First-principles data

Crystal	Space group	System	Functional	Remark	Result
polar orthorhombic HfO2 (space group 29) with cation-site Y at 12.5% and compensating O vacancies on 3.12% of the O sublattice	-	in-plane cell vectors of the polar phase's (001) plane scaled by -2% biaxial strain, own orientation of lowest energy, one special quasi-random Hf28Y4O62 cell	HSE06 on r²SCAN+rVV10 geometries	not checked against measurements	energy relative to the polar Pca21 film -31.4 meV per formula unit
HfO2	Pca21	Sr on Hf's site next to Sr on Hf's site, charge -1, spin 1/2, about C1 symmetry, nucleus: Hf with 7 O at 2.04 to 2.22 Å, 2.1 Å from the atom with the most spin	DD-PBE0 on HSE06 geometries	the electron may be partly the host's own; the isotropic part lacks core polarization	isotropic ¹⁷⁷Hf hyperfine coupling a -23.5 MHz; axial ¹⁷⁷Hf hyperfine coupling b (A∥ = a + 2b) 1.05 MHz
adsorbate-free amorphous Al2O3	-	etch step *OH + *OH → *O + H2O(g) (H2O forming from OH and a neighbouring OH; once the site has reacted with 2 HCl), reacting O (initial bonds H 0.97, Al 1.85, Al 1.88, Al 2.40 Å, 0.97 Å bond broken), 1.11 nm² cell area	HSE06-D3(BJ)//r²SCAN+rVV10	one patch of a glass that a learned potential made; the initial surface may have a lower form	computed gap of the thin slab with its surface states (before the step) 5.56 eV; highest occupied level of the slab (before the step, relative to vacuum) -8.43 eV; lowest unoccupied level of the slab (before the step, relative to vacuum) -2.87 eV
amorphous In-Zn oxide (In:Zn = 2:1)	-	O atom (bonded to 3 In and 1 Zn; 3.92 Å from the defect) at interstitial H (charge -1; as H on metal; nearest metals In at 1.8 Å, In at 1.9 Å, Zn at 2.6 Å, In at 3.2 Å and Zn at 3.5 Å)	LAK on r²SCAN geometries	such values missed their lab check; a learned potential made the glass; usually not the lowest form at this charge	quadrupole coupling C_Q of ¹⁷O -2.40 MHz
4H-SiC	P63mc	interstitial Si, 4H polytype, charge +1, spin 1/2, about C1 symmetry, nucleus: C with 4 Si at 1.82 to 1.89 Å, 3.71 Å from the atom with the most spin	HSE06	this charge is never the stable one; probably depends on the cell's size; sensitive to the k-mesh	principal ¹³C hyperfine value (smallest in size) 42.2 MHz; principal ¹³C hyperfine value (middle in size) 42.6 MHz; principal ¹³C hyperfine value (largest in size) 43.6 MHz; core-polarization part of the isotropic ¹³C hyperfine coupling 1.80 MHz
surface reaction AlCl3* → AlCl2* + Cl* on RhAl (110), Al/Rh-terminated, carrying 5.9 Cl per nm² beforehand	-	slab area 1.01 × 10⁻¹⁴ cm² per cell	RPBE//rev-vdW-DF2	the saddle has no imaginary mode on a rigid slab; the layer rearranges into a higher form than its reference, and a lower one may exist; any barrier to entering the layer is left out	energy of the transition state relative to the gas-phase reactant 1.01 eV
hexagonal lanthanum oxide	P-3m1, #164	Ni substituting for La, spin magnetic moments of 4 and 3 μB in charge states +1 and 0, respectively	r2SCAN	the same atoms are lower as another defect; the host also self-traps holes; from an extrapolated curve; such barriers missed their lab check, and real ones can be far lower	classical capture barrier from the configuration-coordinate curves (hole capture at charge 0) 0.05 eV; Marcus capture barrier (hole capture at charge 0) 0.06 eV
amorphous 2:3:1 indium-gallium-zinc oxide	-	O atom (bonded to 2 Ga and 1 Zn; to 2 Ga without the defect; 3.18 Å from the defect) at an O vacancy (charge 0; the missing O was bonded to 2 In, 1 Ga and 1 Zn; nearest metals In at 1.9 Å, Ga at 2.2 Å, Zn at 2.4 Å, In at 2.8 Å and Ga at 3.5 Å)	r2SCAN	not checked against measurements; a learned potential made the glass; with the core hole its sign may differ	initial-state O 1s binding-energy shift (relative to its element's mean in the defect-free film) -0.51 eV; initial-state O 1s binding-energy shift (relative to the same atom without the defect) 0.12 eV
amorphous 1:4:1 indium-gallium-zinc oxide	-	Ga atom (bonded to 5 O; to 4 O without the defect; 2.70 Å from the defect) at interstitial H (charge -1; as a hydroxyl; nearest metals Zn at 2.4 Å, Ga at 2.4 Å, Ga at 2.4 Å, Ga at 2.5 Å and Ga at 2.7 Å)	HSE06 on r²SCAN geometries	such values missed their lab check; a learned potential made the glass; metals trap two of the electrons, and in HSE06 such forms are almost never as stable as charge +1; includes a lasting rearrangement of the glass	quadrupole coupling C_Q of ⁷¹Ga -9.7 MHz
Al–As bond cleavage in AlCl2(H2O)-AsH2 (a cluster model of AlAs) by OH⁻ in aqueous solution	-	hydrolysis reaction, 3 additional explicit waters, etchant concentration 1 mol/L	LC-ωPBE-D3(BJ)/SMD//B3LYP-D4	this method missed its lab check; includes the metal's uptake of water; the metal may hold too few waters	Gibbs energy of the reactant complex relative to the separated reactants (25 °C) -74.1 kJ/mol; Gibbs energy of the first transition state relative to the separated reactants (Al-As breaks, 25 °C) -29.8 kJ/mol; Gibbs energy of the intermediate relative to the separated reactants (with the bond broken and no new group other than water on the metal, 25 °C) -55.4 kJ/mol; Gibbs energy of the product complex relative to the separated reactants (25 °C) -141.9 kJ/mol
second reaction intermediate for Si–N bond cleavage by HF in the silicon nitride cluster model SiF3-NHSiH3 in aqueous solution	-	4 further explicit waters, etchant at 1 mol/L, associative path; at this point: adduct	ωB97M-V/SMD//B3LYP-D4	-	Si-N Wiberg bond order (bond to the leaving group) 0.47; intrinsic atomic orbital charge on the central Si 2.06 e; intrinsic atomic orbital charge on the leaving N -0.96 e
reaction Ti(N(CH3)2)2Cl2* → Ti(N(CH3)2)2Cl* + Cl* on Al-terminated Al3Ti(110) precovered with 7.1 CH3 per nm²	-	slab area 1.4 × 10⁻¹⁴ cm² per cell	RPBE//rev-vdW-DF2	the layer has a lower arrangement that the search missed; the layer rearranges into a higher form than its reference, and a lower one may exist; the search may have missed a lower arrangement of the layer; the layer is metastable; only an estimate, as no saddle converged; it binds differently on the clean surface	energy of the transition state less that on the clean surface, both relative to the gas 1.74 eV